{"compound": "tetragonal TiSrO3", "space_group": "I4/mcm", "system": "substitutional palladium impurity at the titanium site, net spin 0 μB at charge 0 and 1 μB at charge -1", "method": "hybrid DFT (HSE06)", "remark": "the carrier changes its orbital on the way; depends on the cell's size; may include a distortion of the host itself; such barriers missed their lab check, and real ones can be far lower", "E_b (Marcus), electron capture, q = 0 [eV]": 0.00, "height of the crossing point above the initial-state minimum in the configuration coordinate diagram, hole capture at q = -1 [eV]": 0.26, "nonradiative hole capture barrier in the Marcus approximation, charge state -1 before capture [eV]": 0.21}
{"compound": "CH3OH(a) → CH3(a) + OH(a) on fluorine-precovered molybdenum (321) at 10.8 F nm⁻²", "system": "1.11 nm² cell", "method": "RPBE//rev-vdW-DF2", "remark": "not checked against measurements", "surface reaction energy ΔE, each adsorbate in its own cell [eV]": -0.53}
{"compound": "bare Ru(0001)", "system": "band of the twist of CH2 bonded to C and three Ru (one mode per cell) at the reacting site after the step ZnEt2 → ZnEt* + Et*, 1.0 nm² cell", "method": "r2SCAN+rVV10", "remark": "the product may have lower forms", "fraction of the band's vibrational character from the assigned motion [%]": 76}
{"compound": "a-In2O3", "system": "one H2O molecule, at one cell's lowest site, centred 1 Å from the nearest atom of the undisturbed glass, closest contact H to O 1.32 Å, at rest", "method": "r2SCAN+rVV10", "remark": "a learned potential made the glass; bonds of the glass change; for the intact gas, which may also react with the glass", "7th highest harmonic frequency of the guest (host atoms fixed) [cm⁻¹]": 540, "8th highest harmonic frequency of the guest (host atoms fixed) [cm⁻¹]": 410, "9th highest harmonic frequency of the guest (host atoms fixed) [cm⁻¹]": 210}
{"compound": "polar o-ZrO2 with 6.25% of the cations replaced by Pr and 1.56% of the O sites left vacant as compensation", "system": "stress-free, one quasi-random Zr30Pr2O63 cell, uniform polarization reversal with the polar and spacer layers swapping roles", "method": "DFT-PBEsol", "remark": "not checked against measurements", "ferroelectric switching energy barrier [meV per formula unit]": 33.2, "reaction energy of polarization switching, E_final − E_initial, without dopant rearrangement [meV per formula unit]": 22.2, "half the switched polarization along c [μC/cm2]": 46.6}
{"compound": "the reaction Al(CH3)2Cl* → Al(CH3)Cl* + CH3* on Al-terminated Al3Ta(110) precovered with 5.7 I per nm²", "system": "1.4 nm² cell", "method": "rev-vdW-DF2", "remark": "this method missed its lab check on clean surfaces' barriers; the surface itself rearranges; the saddle is mainly another motion than the bond's breaking; the clean surface's value is doubtful; it binds differently on the clean surface", "transition-state destabilisation relative to the clean surface, both energies referenced to the gas (positive = less stable) [eV]": 0.43}
{"compound": "amorphous phase of In-Ga-Zn-O with 2:1:2 cation stoichiometry", "system": "Ga atom (with a share of the trapped electrons; neighbours O at 1.91, 1.96 and 2.01 Å; nearest metal In at 2.78 Å; 1.56 Å from the defect) at an O vacancy with one H 2.2 Å away (charge -1; as H on metal; the missing O was bonded to 3 In and 1 Ga; the metals nearest to the vacant site are Ga at 1.6 Å, In at 2.2 Å, In at 2.5 Å, In at 2.5 Å and Ga at 3.4 Å)", "method": "DFT (r2SCAN)", "remark": "such values missed their lab check; a learned potential made the glass; it may ionize in a larger cell; metals trap two of the electrons, and in HSE06 such forms are almost never as stable as charge +1", "⁷¹Ga quadrupole coupling C_Q (eQV_zz/h) [MHz]": -24.3, "quadrupolar asymmetry": 0.22}
{"compound": "amorphous In-Ga oxide (In:Ga = 3:1)", "system": "O atom (bonded to 2 In and 2 Ga; 3.18 Å from the defect) at interstitial H (charge +1; as a hydroxyl; nearest metals Ga at 2.4 Å, In at 2.6 Å, In at 2.7 Å, In at 3.4 Å and In at 3.6 Å)", "method": "DFT (r2SCAN)", "remark": "such values missed their lab check; a learned potential made the glass", "nuclear quadrupole coupling constant C_Q of ¹⁷O [MHz]": -3.36, "quadrupolar asymmetry": 0.76}
{"compound": "amorphous In-Zn-O with In:Zn = 1:2", "system": "O atom (bonded to 2 In and 2 Zn at 2.02 to 2.15 Å), defect-free, quenched sample 5", "method": "LAK on r2SCAN geometries", "remark": "such values missed their lab check; a learned potential made the glass", "nuclear quadrupole coupling constant C_Q of ¹⁷O [MHz]": -2.01}
{"compound": "bare (10-10) face of GaN", "system": "F atom (bonded to Xe, and to Ga of the surface) of intact adsorbed XeF2, coverage 1.01 per nm²", "method": "r2SCAN on r2SCAN+rVV10 geometries", "remark": "at best metastable, as a reacted form is lower", "Bader effective charge of fluorine in the ground state [e]": -0.68}
{"compound": "amorphous phase of In-Ga-Zn-O with 5:1:6 cation stoichiometry", "system": "Zn atom (neighbours O at 1.86, 1.92, 1.98 and 2.29 Å; nearest metal Zn at 2.70 Å; 2.68 Å from the defect) at an O vacancy (charge +2; the missing O was bonded to 1 In and 2 Zn; nearest metals In at 2.2 Å, Zn at 2.7 Å, Zn at 2.8 Å, Zn at 2.8 Å and Zn at 3.0 Å)", "method": "r2SCAN ΔSCF", "remark": "not checked against measurements; a learned potential made the glass; includes a lasting rearrangement of the glass; without the cell's charged background, about 0.2 eV higher per unit of positive charge", "Zn 2p binding energy relative to the average for zinc in the defect-free film [eV]": 0.45}
{"compound": "SiC", "space_group": "P63mc", "system": "As on Si's site at the C core of the basal 90° Shockley partial, 4H polytype, Burgers vector 1/3⟨1-100⟩, line along ⟨11-20⟩, glide plane (0001), core structure: glide set, with the single-period reconstruction, one defect per 12.3 Å of line", "method": "dielectric-dependent r2SCAN hybrid on r2SCAN geometries", "remark": "the same calculation in r2SCAN missed its lab check in Si; the clean core has a lower form, which was corrected for", "binding energy to the dislocation in charge state +1 (positive = attractive) [eV]": 0.25}